Simulation summary

Q: What does HSE06, as a correction to r²SCAN+rVV10 give for the (010) surface of Cu2CdSiS4 (space group Pmn21)?
A: The HSE06 depth of the valence band maximum below the vacuum level is 5.89 eV and the HSE06 electron affinity of the most stable surface is 3.51 eV.

Task: estimate the HSE06, as a correction to r²SCAN+rVV10 result for the (010) surface of ZnWO4 (space group P2/c).
Answer: HSE06 depth of the valence band maximum below the vacuum level 8.14 eV and electron affinity χ calculated with HSE06 3.74 eV